Calculated properties

clean Cu(111), reaction Hf(NMe2)4 → C8H23HfN4* + H* (by C-H scission; Hf(NMe2)4 = tetrakis(dimethylamido)hafnium) at a full inhibitor layer of CF3COOH (bound by CF3COOH → C2O2F3* + ½ H2; 6.1 per nm²), less one molecule per cell,, 1.48 nm² cell
functional: r2SCAN+rVV10
Bader atomic charge of the Cu atom taking part in the reaction, at the transition state: 0.06 e
Bader atomic charge of the C atom taking part in the reaction, at the transition state: 0.62 e
Bader atomic charge of the H atom taking part in the reaction, at the transition state: -0.17 e